With r²SCAN+rVV10, we obtain for a surface Ir atom (bonded to 9 Ir, and to Si of the adsorbate; level with the adsorbate-free surface's top heavy atom; one of 2 alike) beside the adsorbed product of the step SiH2Cl* → SiH2* + Cl* (earlier: SiH2Cl2 dissociates at its bond to Cl) on clean Ir(111) (0.98 nm⁻² coverage) (remark: one H had left the Si atom beforehand, which the equation doesn't show; the product may have lower forms) a smallest bond length d(Ir–Ir) of 2.65 angstrom, a largest bonded Ir–Ir distance of 2.82 angstrom and an Ir(surface)-Si(adsorbate) bond distance of 2.30 angstrom.